Computed values

When a magnesium atom occupying a platinum lattice site (next to 2 Cu and 10 Pt) in CuPt7 (space group Fm-3m) (1 in 28) is calculated with optB88-vdW, the DOS near EF (about ±0.4 eV) is 1.098 states/eV per atom. We ran LDA on Ga substituting for Si (site 2 of 2) in BaSi2 (space group C2/m) (1 in 16) (remark: doubtful: the average over energy may be far from the value at the Fermi level itself, and can even change the other way) and found that its DOS near EF (about ±0.4 eV) is 0.407 states/eV per atom. When Bi2TiZr6 (space group P-62m) is calculated with HSEsol, the DOS near EF (about ±0.4 eV) is 0.534 states/eV per atom, the modulus of rigidity (Hill average) is 51.62 GPa, the E_VRH is 133.3 GPa, the elastic stiffness c11 is 179.7 GPa, the elastic stiffness c12 is 88.79 GPa and the elastic stiffness c13 is 79.67 GPa. When Se substituting for P (site 1 of 2) in Sc4P3Te (space group P63/mmc) (1 in 18) is calculated with r²SCAN, the DOS near EF (about ±0.4 eV) is 0.301 states/eV per atom. When AuCu5Zn2 (space group Pbam) is calculated with r²SCAN+SOC, the DOS near EF (about ±0.4 eV) is 0.278 states/eV per atom. We ran HSE06 on LaMg5Y2 (space group I4/mmm) and found that its DOS near EF (about ±0.4 eV) is 0.589 states/eV per atom. When SrNiSn3 (space group I4mm) is calculated with PBEsol, the DOS near EF (about ±0.4 eV) is 0.352 states/eV per atom. We ran LDA on a nitrogen atom occupying a selenium lattice site (site 5 of 7) in ReSSe7W3 (space group Pm) (14.3% N) and found that its DOS near EF (about ±0.4 eV) is 0.160 states/eV per atom, its net magnetic moment of the simulation cell (spin only) is 0.000 μB and its maximum spin magnetic moment on a single atom is 0.000 μB. When a scandium atom occupying an yttrium lattice site in Mg6TiY (space group P4/mmm) (1 in 4) is calculated with HSE06, the DOS near EF (about ±0.4 eV) is 0.479 states/eV per atom, the spin polarisation of the electronic states near the Fermi level is -10.72 %, the net magnetic moment of the simulation cell (spin only) is 10.57 μB and the maximum spin magnetic moment on a single atom is 1.858 μB. When CoNi2Ru3TiW (space group P-4m2) is calculated with r²SCAN, the DOS near EF (about ±0.4 eV) is 0.865 states/eV per atom and the alloy formation enthalpy from the P-4m2 parent compounds TiWRu3Co3 and TiWRu3Ni3 is -1.354 meV per atom. We ran LAK on a neutral Zr vacancy in HfZrAl4 (space group F-43m) (24-atom cell) and found that its DOS near EF (about ±0.4 eV) is 0.364 states/eV per atom. We ran OFR2 on AsCrPd (space group P-62m) and found that its DOS near EF (about ±0.4 eV) is 0.325 states/eV per atom, its spin polarisation of the electronic states near the Fermi level is 5.54 % and its maximum spin magnetic moment on a single atom is 3.068 μB.